Computed values

- triclinic MoTi5 [P-1], (001) slab, 19.8 Å thick: hybrid DFT (HSE06) (remark: doubtful: it includes the strain energy of another functional's geometry) surface formation energy 2.1 J/m^2
- monoclinic Ni4O5Zn [C2/m]: MACE-MPA-0 (machine-learned potential) (remark: not the ground state) volume 10 Å³/atom
- orthorhombic SSe [P2_12_12_1], Sb_S center (site 2 of 2), 1/16 substitution: rVV10 lattice parameter a 6.727 angstrom, b-axis lattice constant 7.500 angstrom, c 8.475 angstrom, mean dopant–neighbour distance over the 2 closest atoms 2.667 angstrom, volumetric strain based on volume per atom 1.653 %
- tetragonal Ca2Ga4NiRh3 [P-4m2], Ca_i⁰ center, periodic cell with 30 atoms: rev-vdW-DF2 mean density of states in a window of roughly ±0.4 eV centred on E_F 0.440 states/eV per atom
- HfW2TiO8 [Cmm2]: PET-MAD-S 1.6 (machine-learned potential) bulk modulus 242 GPa
- Rb2PoBr6 [Fm-3m], (111) surface, 12.5 Å film: hybrid DFT (HSE06) ionization energy 7.0 eV
- orthorhombic CdRb2Sn [Cmcm]: DFT (r2SCAN) lattice parameter a 11.44 angstrom, b-axis lattice constant 8.749 angstrom, c 6.714 angstrom
- rhombohedral Cl6In2KY [R3], V_Cl⁰ center (site 2 of 2), periodic cell with 30 atoms: hybrid DFT (HSE06) theoretical widest DOS gap near the Fermi level E_F 2.277 eV, theoretical HOMO-LUMO energy gap ΔE_HL 1.116 eV, total magnetization of the cell 1 μB, maximum site-projected spin moment 0.130 μB
- trigonal CI2Y2 [P-3m1]: optB88-vdW theoretical direct gap E_g,dir 0.880 eV
- rutile-type CaCl2, (101) slab, 10.4 Å thick: HSEsol theoretical direct gap E_g,dir 6.278 eV; vs experimental value: bulk CaCl2 (Pnnm): band gap = 10.5 eV (single crystal, XPS and quantum yield)
- Ba4CuAu2 [C2/m]: DFT (PBEsol) polycrystalline transverse sound velocity 1.241 km/s, θ_D^el 123.5 K
- orthorhombic RhV [Cmmm], (100) slab, 11.5 Å thick: HISS vacuum work function 4.6 eV
- MgNi5 [Cmmm]: PET-OMat-S (machine-learned potential) E_f 0.0 eV atom⁻¹
- NiPo [P63/mmc], (10-10) surface, 7.2 Å film: hybrid DFT (HSE06) (remark: doubtful: it includes the strain energy of another functional's geometry) surface formation energy 0.4 J/m^2
- orthorhombic Ba3OSi [Imma], V_Ba⁰ center (site 1 of 2), periodic cell with 30 atoms: MS-PBEl (remark: doubtful: the moment doesn't fit the electron count, so bands are partly filled on this k-mesh) total magnetization of the cell 0.933 μB, maximum site-projected spin moment 0.121 μB
- tetragonal AuNb8 [I4/mmm], (101) slab, 6.4 Å thick: r²SCAN+SOC vacuum work function 3.7 eV